Calculated properties

With GGA-PBE, we obtain for a substitutional Ga impurity at the Si site (Ga_Si) (11-fold site) in Ni7Si4 (space group P-6m2) (8.33% Ga) (remark: doubtful: the average over energy may be far from the value at the Fermi level itself, and can even change the other way) a D(E) averaged from about 0.4 eV below to about 0.4 eV above E_F of 0.527 states/eV per atom. Calculations on a substitutional Bi impurity at the W site (Bi_W) (site 2 of 2) in W3VS8 (space group P-6m2) (11.1% Bi) with r2SCAN+rVV10 yield a D(E) averaged from about 0.4 eV below to about 0.4 eV above E_F of 0.194 states/eV per atom, a spin polarisation near the Fermi level of -22.93 %, a total magnetic moment per cell of 2.791 μB and a largest local magnetic moment (spin contribution) of 0.982 μB. With RPBE, we obtain for Zn2CdSb2P4 (space group P-42m) a D(E) averaged from about 0.4 eV below to about 0.4 eV above E_F of 0.206 states/eV per atom. Calculations on Zr2MoW3N6 (space group Cm) with BLYP yield a D(E) averaged from about 0.4 eV below to about 0.4 eV above E_F of 0.292 states/eV per atom. With AM05, we obtain for HfTiN2 (space group P4/mmm) a D(E) averaged from about 0.4 eV below to about 0.4 eV above E_F of 0.399 states/eV per atom. With AM05, we obtain for Au2ZnCd (space group P2/m) a D(E) averaged from about 0.4 eV below to about 0.4 eV above E_F of 0.287 states/eV per atom and a mixing energy relative to AuCd and AuZn in the R-3m structure of 26.53 meV per atom. With rev-vdW-DF2, we obtain for Sb substituting for Te (next to 3 W) in SnWTe4 (space group P-6m2) (25% Sb) a D(E) averaged from about 0.4 eV below to about 0.4 eV above E_F of 0.733 states/eV per atom. Calculations on TaMoS3Se (space group P3m1) with GGA-PBE yield a D(E) averaged from about 0.4 eV below to about 0.4 eV above E_F of 0.352 states/eV per atom.